DFT results

Al₀.₆₄Y₀.₃₆O₁.₅ glass; r2SCAN+rVV10 (remark: a learned potential made the glass); harmonic specific heat at 100 K 0.210 J/(g K); harmonic specific heat at 150 K 0.339 J/(g K); harmonic specific heat at 200 K 0.446 J/(g K); harmonic specific heat at 250 K 0.531 J/(g K); harmonic specific heat at 300 K 0.595 J/(g K); harmonic specific heat at 400 K 0.682 J/(g K)
non-crystalline Al₁₄Hf₁₅Ni₇₁; DFT-r2SCAN (remark: a learned potential made the glass; some cells are partly ordered); harmonic specific heat at 500 K 0.335 J/(g K); harmonic specific heat at 600 K 0.338 J/(g K)
amorphous Ge13Se50Te37; r2SCAN+rVV10 (remark: a learned potential made the glass); harmonic specific heat at 100 K 0.195 J/(g K); harmonic specific heat at 150 K 0.224 J/(g K); harmonic specific heat at 200 K 0.238 J/(g K); harmonic specific heat at 250 K 0.245 J/(g K); harmonic specific heat at 300 K 0.249 J/(g K); harmonic specific heat at 400 K 0.253 J/(g K)
Al₂O₃-ZrO₂-MgO glass (37.1 mol% ZrO₂ and 20 mol% MgO, balance Al₂O₃); r2SCAN+rVV10 (remark: a learned potential made the glass); harmonic specific heat at 100 K 0.204 J/(g K); harmonic specific heat at 150 K 0.348 J/(g K); harmonic specific heat at 200 K 0.471 J/(g K); harmonic specific heat at 250 K 0.568 J/(g K); harmonic specific heat at 300 K 0.643 J/(g K); harmonic specific heat at 400 K 0.742 J/(g K)
Ge₀.₄S₀.₆ glass; r2SCAN+rVV10 (remark: a learned potential made the glass); harmonic specific heat at 100 K 0.272 J/(g K); harmonic specific heat at 150 K 0.357 J/(g K); harmonic specific heat at 200 K 0.410 J/(g K); harmonic specific heat at 250 K 0.442 J/(g K); harmonic specific heat at 300 K 0.462 J/(g K); harmonic specific heat at 400 K 0.484 J/(g K)
Ge₆S₅₇Se₃₇ glass; r2SCAN+rVV10 (remark: a learned potential made the glass); harmonic specific heat at 100 K 0.284 J/(g K); harmonic specific heat at 150 K 0.352 J/(g K); harmonic specific heat at 200 K 0.394 J/(g K); harmonic specific heat at 250 K 0.419 J/(g K); harmonic specific heat at 300 K 0.436 J/(g K); harmonic specific heat at 400 K 0.454 J/(g K)
amorphous Si70Al30 oxynitride with 15% N; r2SCAN+rVV10 (remark: a learned potential made the glass); harmonic specific heat at 500 K 0.980 J/(g K); harmonic specific heat at 600 K 1.04 J/(g K)
Zr₀.₇₆Si₀.₂₄OxNy glass (N/(N+O) = 0.32); r2SCAN+rVV10 (remark: a learned potential made the glass); harmonic specific heat at 100 K 0.174 J/(g K); harmonic specific heat at 150 K 0.278 J/(g K); harmonic specific heat at 200 K 0.360 J/(g K); harmonic specific heat at 250 K 0.424 J/(g K); harmonic specific heat at 300 K 0.472 J/(g K); harmonic specific heat at 400 K 0.536 J/(g K)
Si₀.₅₄Mg₀.₄B₀.₀₆OxNy glass (N/(N+O) = 0.35); r2SCAN+rVV10 (remark: a learned potential made the glass); harmonic specific heat at 500 K 1.02 J/(g K); harmonic specific heat at 600 K 1.08 J/(g K)
amorphous Fe80B10Co10; DFT-r2SCAN (remark: a learned potential made the glass); harmonic specific heat at 100 K 0.237 J/(g K); harmonic specific heat at 150 K 0.330 J/(g K); harmonic specific heat at 200 K 0.381 J/(g K); harmonic specific heat at 250 K 0.412 J/(g K); harmonic specific heat at 300 K 0.431 J/(g K); harmonic specific heat at 400 K 0.452 J/(g K)
Al₂O₃-Na₂O-P₂O₅-SiO₂ glass (22.7 mol% Na₂O, 18.2 mol% SiO₂ and 10 mol% P₂O₅, balance Al₂O₃); r2SCAN+rVV10 (remark: a learned potential made the glass); harmonic specific heat at 500 K 1.01 J/(g K); harmonic specific heat at 600 K 1.07 J/(g K)
Si₀.₈₄Sr₀.₁₆O₁.₈₄ glass; r2SCAN+rVV10 (remark: a learned potential made the glass); harmonic specific heat at 100 K 0.256 J/(g K); harmonic specific heat at 150 K 0.385 J/(g K); harmonic specific heat at 200 K 0.491 J/(g K); harmonic specific heat at 250 K 0.580 J/(g K); harmonic specific heat at 300 K 0.653 J/(g K); harmonic specific heat at 400 K 0.766 J/(g K)
non-crystalline B₃₁C₇Fe₆₂; DFT-r2SCAN (remark: a learned potential made the glass); harmonic specific heat at 500 K 0.588 J/(g K); harmonic specific heat at 600 K 0.604 J/(g K)
In₂O₃-Al₂O₃-Ga₂O₃-SnO₂ glass (24.6 mol% SnO₂, 22.8 mol% Al₂O₃ and 21.1 mol% Ga₂O₃, balance In₂O₃); r2SCAN+rVV10 (remark: a learned potential made the glass); harmonic specific heat at 500 K 0.530 J/(g K); harmonic specific heat at 600 K 0.549 J/(g K)
amorphous Ta66N34; DFT-r2SCAN (remark: a learned potential made the glass; some cells are partly ordered); harmonic specific heat at 500 K 0.187 J/(g K); harmonic specific heat at 600 K 0.191 J/(g K)
Al₀.₆₇Sc₀.₃₃O₁.₅ glass; r2SCAN+rVV10 (remark: a learned potential made the glass); harmonic specific heat at 100 K 0.225 J/(g K); harmonic specific heat at 150 K 0.393 J/(g K); harmonic specific heat at 200 K 0.538 J/(g K); harmonic specific heat at 250 K 0.653 J/(g K); harmonic specific heat at 300 K 0.743 J/(g K); harmonic specific heat at 400 K 0.862 J/(g K)